Simulation summary

Calculations on the recoil ejection of TiF2 from the surface of TiN(100) after 1.4 per nm² N-to-3 F replacements on the bare surface (TiF$_2$ with its shared ligands kicked outward normal to the surface, its Ti bonded to 4 surface N atoms and its F atoms making 4 bonds to surface Ti, Ti 1.79 Å under the uppermost atom, 0.71 nm², 0 K) with r2SCAN meta-GGA yield a mean titanium-nitrogen bond length to the surface before the kick of 2.11 Å, a mean fluorine-titanium bond length to the surface before the kick of 2.29 Å, an average intra-group Ti-F bond length before the kick of 2.06 Å, a net Bader (AIM) charge on the group in the pre-recoil state of 0.41 e, an atoms-in-molecules (AIM) charge on the kicked Ti before the impulse of 1.96 e and a mean Bader charge on the bonded N neighbors before the kick of -1.71 e.